Calculations on the reaction [C4H9S]* + SiH3(NSi2H6) → NSi2H6* + [C4H9S]SiH3 at a full inhibitor layer of butanethiol (bound by BuSH → C4H9S* + ½ H2; 6.1 per nm²), less one molecule per cell, on bare W(110) slab (1.48 nm² cell, gas at 10 Pa) with transition-state theory on r2SCAN+rVV10 (remark: not checked against measurements; from a constrained structure, not a true saddle; the reference layer relaxed to a lower form; the top may be a constrained point on the way into the layer; with estimated vibrations) yield a log10 of the first-order pre-exponential factor for reaction of the adsorbed species in s⁻¹ at 250 °C of 12.1 and a decadic logarithm of the rate coefficient in s⁻¹ for reaction out of the adsorbed state at 250 °C of -1.1.

With transition-state theory on r2SCAN+rVV10, we obtain for the reaction [C4H9S]* + Al(iBu)3 → iBu* + [C4H9S]Al(iBu)2 (Al(iBu)3 = triisobutylaluminium) at a full inhibitor layer of butanethiol (bound by BuSH → C4H9S* + ½ H2; 5.7 per nm²), less one molecule per cell, on bare Ru(0001) slab (1.57 nm² cell, gas at 10 Pa) (remark: not checked against measurements; a higher saddle may lie on the way; an inhibitor lifts off the surface, over an unknown barrier; an unconfirmed saddle; with estimated vibrations) a log10 of the first-order pre-exponential factor for reaction of the adsorbed species in s⁻¹ at 250 °C of 13.0 and a decadic logarithm of the rate coefficient in s⁻¹ for reaction out of the adsorbed state at 250 °C of -5.6.